Simulation summary

r²SCAN+U gives Sc3WO7 [C2221] a volume per atom of 11.4 Å3/atom.

r²SCAN predicts that Ba2Si5N8 [Pmn21] has an ε(0) of 11.5.

r²SCAN gives As₂NiU [P4/nmm] a volume per atom of 18.3 Å3/atom.

r²SCAN+rVV10 gives Bi8Te7 [P-3m1] a density of 8.13 g/cc, a decomposition energy (negative if stable) of 5 meV atom⁻¹, a cohesive energy (E_coh) of 2.74 eV/atom and a total density of states (TDOS) at EF of 0.02 per eV per atom.